DFT results

LaIrRhSnP (P4/nmm), (100) surface, 6.2 Å film | HSE12 (remark: doubtful: it includes the strain energy of another functional's geometry) | surface energy σ 1.20 J/m2
(11-20)-oriented Ti4GaC2As surface (P-6m2, hexagonal), 7.7 Å thick | DFT (PBEsol) | vacuum work function 3.67 eV
Cs2TlSb (Imm2, orthorhombic), As(Sb) center, 1 out of 9 | HSE06 hybrid DFT (remark: doubtful: it includes the strain energy of another functional's geometry) | ΔE_sub 0.16 eV
HfZrTi4N6 (P3m1, trigonal), neutral Hf(Ti) center (site 1 of 4), 48-atom simulation cell, with respect to the elemental phases | HSE06 hybrid DFT (remark: doubtful: it includes the strain energy of another functional's geometry) | defect formation energy 0.04 eV
Ag3Au3Sn4Sb4 (P-1) | OFR2 (remark: doubtful: a label or description may not fit the structure that was computed) | ΔH_mix relative to Au3Sn2Sb2 (C2/m) and Ag3Sn2Sb2 (C2/m) -2.528 meV per atom
Sr2IrAuIn4 (Amm2, orthorhombic), neutral Va(Ir) center, 32-atom simulation cell, with respect to the elemental phases | HSE06 hybrid DFT (remark: doubtful: it includes the strain energy of another functional's geometry) | defect formation energy 1.06 eV
TlMnAlF6 (P312, trigonal), O(F) center, 1 out of 18 | DFT (PBEsol) | ΔE_sub 1.49 eV
(1 0 0)-oriented CaSc2Zn9 surface (C2/m, monoclinic), 4.3 Å thick | r²SCAN+D3(BJ) | surface energy σ 1.51 J/m2